Simulation summary

[r²SCAN+rVV10] BuSH adsorbed on hydroxylated monoclinic ZrO2(-111), with 4.5 bridging OH per nm², coverage 0.75 per nm², reacted: split into C4H9S (on Zr) and H (on O), 1 S-H bond opened (remark: not checked against measurements; other products may be lower): energy change on reactive adsorption of the gas-phase molecule (negative if exothermic) = -1.28 eV
[r²SCAN+rVV10] AlN(0001), with three F for every four top Al atoms, surface Al atom (bonded to 3 N and 2 F; 1.7 Å below the surface's top heavy atom; one of 3 alike) (remark: the slab has an unscreened polarization field): shortest Al-N bond distance = 1.87 angstrom, longest Al–N bond length = 1.95 angstrom, shortest Al-F bond distance = 2.10 angstrom, longest Al–F bond length = 2.13 angstrom
[ωB97M-V//ωB97X-D3(BJ)] gas-phase dissociative ionization e⁻ + SiMe2(OH)2 → SiMe2(OH)⁺ + OH + 2 e⁻ (remark: not checked against measurements): thermodynamic energy threshold E_thr at 0 K = 11.81 eV
[CCSD(T)//ωB97X-D3(BJ)] dissociative electron attachment to gas-phase ZrCl(NH2)3 producing ZrCl(NH2)2⁻ and NH2 (remark: not checked against measurements): thermodynamic energy threshold E_thr at 0 K = 3.63 eV
[DD-PBE0 on HSE06 geometries] IGZO (P2/m, No. 10), silver-for-gallium substitution, Ga and Zn ordered in rows, charge +1, spin 1/2, about Cs symmetry, nucleus: Ag with 5 O at 1.97 to 2.25 Å, part of the defect, 2.25 Å from the atom with the most spin: Voronoi atomic spin population ρ = 0.132 electrons
[PBE0-D3(BJ)//ωB97X-D3(BJ)] gaseous NbF3, name: niobium trifluoride (remark: not checked against measurements; a ground state's spin is unsure): ionization energy without geometry relaxation = 8.80 eV, adiabatic ionization energy = 8.33 eV, vertical first electron affinity = 0.88 eV, EA_ad = 0.92 eV, anion vertical detachment energy = 1.02 eV
[r²SCAN+rVV10] Pca2₁ HfO2 with Gd on 6.25% and Nb on 6.25% of the cation sites, unstressed, one Hf28Gd2Nb2O64 SQS, uniform polarization inversion, polar → tetragonal → reversed polar: average anion displacement during polarization switching, measured against the cations = 0.572 angstrom, average dynamical charge per anion along the switching path = -1.96 e
[transition-state theory on r²SCAN+rVV10 (no better than guessing on published processes)] Si(100)-(2×1), with one H on each dimer atom versus amorphous SiO2 with 4.1 OH per nm², initial uptake of Mo(C6H6)2 with no inhibitor, precursor at 10 Pa (remark: this method missed its lab check on sticking probabilities; first steps on ideal surfaces, not a film's selectivity; one patch of a glass that a learned potential made; the limits are for a further step that takes 1 s or no time; the slab has a lower form; this approach missed its lab check on selectivity; uptake on H-terminated Si is rough; uptake on SiO2 may be too low): lower limit of log₁₀[r_uptake(H-terminated Si)/r_uptake(SiO2)] at 150 °C = -12.3, lower limit of log₁₀[r_uptake(H-terminated Si)/r_uptake(SiO2)] at 250 °C = -9.7, lower limit of log₁₀[r_uptake(H-terminated Si)/r_uptake(SiO2)] at 350 °C = -7.9, upper limit at 150 °C of log10(uptake rate on H-terminated Si / uptake rate on SiO2) = -9.4, upper limit at 250 °C of log10(uptake rate on H-terminated Si / uptake rate on SiO2) = -4.7, upper limit at 350 °C of log10(uptake rate on H-terminated Si / uptake rate on SiO2) = -1.6